DFT (PBE) run on tetragonal Li6MnSb3 in I-4m2, #119 finished: largest atomic moment = 3.92 μB, magnetisation = 0.23 T, size of the spin polarisation at Fermi level = 87 %, lead of parallel spins over the best other order = 9 meV per magnetic atom
DFT (r2SCAN) run on orthorhombic ZrNbF8 in Cmmm, #65 finished: largest atomic moment = 0.43 μB, magnetisation = 0.00 T, lead of parallel spins over the best other order = -9 meV per magnetic atom
r2SCAN+U run on monoclinic Li4MnSn2O7 in C2/c, #15 finished: largest atomic moment = 4.15 μB, magnetisation = 0.00 T, lead of parallel spins over the best other order = -3 meV per magnetic atom
DFT (r2SCAN) run on MnV2O5 in Cmcm finished: largest atomic moment = 3.98 μB, magnetisation = 0.00 T, lead of parallel spins over the best other order = -15 meV per magnetic atom
DFT (r2SCAN) run on hexagonal CoNiGe in P63/mmc, #194 finished: largest atomic moment = 1.56 μB, magnetisation = 0.00 T, size of the spin polarisation at Fermi level = 0.0 %, lead of parallel spins over the best other order = -69 meV per magnetic atom
r2SCAN+rVV10 run on hexagonal URuSb in P-62m, #189 finished: largest atomic moment = 2.16 μB, magnetisation = 0.42 T, size of the spin polarisation at Fermi level = 72 %, lead of parallel spins over the best other order = 6 meV per magnetic atom
DFT (PBE) run on rutile MnF2 in P42/mnm, #136 finished: largest atomic moment = 4.17 μB, magnetisation = 0.00 T, lead of parallel spins over the best other order = -51.5 meV per magnetic atom; vs experiment: ordered moment 5 μB (rutile, for Mn)
DFT (r2SCAN) run on triclinic CuFe2O4 in P1, #1 finished: largest atomic moment = 3.81 μB, magnetisation = 0.80 T, size of the spin polarisation at Fermi level = 92 %, lead of parallel spins over the best other order = -150 meV per magnetic atom; vs experiment: CuFe2O4 (tetragonal spinel, I41/amd): saturation magnetisation 0.17 T (298 K, slow cooled)